DFT results

formula	symmetry	functional	result	experiment
CsCl-type ammonium fluoride	-	r2SCAN+rVV10	modulus of rigidity 27.4 GPa; Young's modulus (Y) 70.8 GPa; Poisson's ratio σ 0.29; density ρ 1.81 g/cc; K 56.8 GPa; universal anisotropy factor AU 0.03	NH4F (solid, P63mc): density 1 g/cm³ (298 K)
monoclinic C6H10CdCl4N2	P2_1/c, No. 14	r2SCAN+rVV10	number of electrons in occupied 2p states per C atom 2.8; mean energy of the filled carbon 2p states measured from the valence band edge -4.52 eV; number of electrons in occupied 3p states per Cl atom 5.7; mean energy of the filled chlorine 3p states measured from the valence band edge -1.26 eV	-
Ba2ScWO6	R-3m	r2SCAN+U	maximum spin moment within an atomic sphere 0.43 μ_B	-
monoclinic Sn3SrSe4	Pm, No. 6	r2SCAN+rVV10 shifted to the HSE06 gap	calculated E_onset − Eg 0.11 eV; direct optical absorption onset E_onset at 10 μm⁻¹ 1.68 eV; absorption coefficient at 589 nm from direct transitions 26 per μm; maximum theoretical PV efficiency for a 0.5-micrometer-thick absorber (direct absorption only) 26.3 %	-
orthorhombic ZrTe6Cl6	Pbcm, No. 57	r2SCAN+rVV10	principal component of the electric field gradient at the zirconium site -4.66 ×10²¹ V/m²; EFG asymmetry parameter η at the Zr site 0.23; Zr NQCC (absolute value) 19.8 MHz; highest Zr NQR frequency 5.88 MHz	-
monoclinic Sn3InNi	C2/m, No. 12	r²SCAN	elastic modulus c46 -3.3 GPa	-
triclinic C26H30N2NiO4P2S4	P-1, No. 2	r2SCAN+rVV10	principal component of the electric field gradient at the nitrogen site -6.53 ×10²¹ V/m²; EFG asymmetry parameter η at the N site 0.23; N NQCC (absolute value) 3.23 MHz; highest N NQR frequency 2.61 MHz; principal component of the electric field gradient at the nickel site -3.40 ×10²¹ V/m²; EFG asymmetry parameter η at the Ni site 0.47	-
orthorhombic Au5Cu6Pt	Immm, No. 71	r²SCAN	real part of the dielectric constant at a wavelength of 633 nm -11; imaginary permittivity ε″ at 633 nm 12	-
triclinic CaPuO8Se2	P-1, No. 2	r2SCAN shifted to the HSE06 gap	principal refractive index at 589 nm (axis inclined 22° to c) 1.94; n (λ = 589 nm, E at 17° to a) 1.99; refractive index at 589 nm in a direction 21° from the b axis 2.06	-
tetragonal Ga2Th3	P4/mbm, No. 127	r²SCAN	number of electrons in occupied 6d states per Th atom 2.9; occupied Th 6d band center relative to the Fermi level -1.45 eV; number of electrons in occupied 5f states per Th atom 0.4; occupied Th 5f band center relative to the Fermi level -0.94 eV; number of electrons in occupied 4s states per Ga atom 1.1; occupied Ga 4s band center relative to the Fermi level -6.07 eV	-
tetragonal Ga12PdLa2	P4/nbm, No. 125	r²SCAN	average atomic basin volume of lanthanum from Bader analysis 22.9 Å^3; average atomic basin volume of palladium from Bader analysis 19.7 Å^3; average atomic basin volume of gallium from Bader analysis 19.0 Å^3	-
Cs3Ho3PuS8	R-3m	r2SCAN+rVV10	shortest Pu–S bond length 2.71 Å; shortest Ho–S bond length 2.73 Å; shortest Cs–S bond length 3.48 Å	-